Computed values

According to rVV10, C16H20S2 (P-1) (remark: doubtful: the cell isn't fully relaxed) has a lowest optical phonon at the zone centre (negative if imaginary) of 50.21 cm⁻¹.
According to SevenNet-0 (machine-learned potential), RbBiSTe (R3m, #160) has a lowest optical phonon at the zone centre (negative if imaginary) of 33.33 cm⁻¹.
At the MACE-MPA-0 (machine-learned potential) level, TaMo2O8 (C2/m, #12) shows a lowest optical phonon at the zone centre (negative if imaginary) of -316.1 cm⁻¹.
At the MACE-MPA-0+D3(BJ) (machine-learned potential) level, Bi2LaInO6 (R3, #146) shows a lowest optical phonon at the zone centre (negative if imaginary) of 75.93 cm⁻¹.